[r²SCAN] Na₂NiO₂ in P-3m1: highest spin magnetic moment among all atomic sites = 1.237 μ_B
[GGA-PBEsol] LuScMn₄O₈ in C2/m (remark: not the ground state; doubtful): highest spin magnetic moment among all atomic sites = 3.529 μ_B
[HSE] MnNiCl₂I₂ in Cm, +2.4% strain applied along the [001] axis: highest spin magnetic moment among all atomic sites = 4.543 μ_B
[SCAN] spinel CdCr₂Se₄: highest spin magnetic moment among all atomic sites = 2.858 μ_B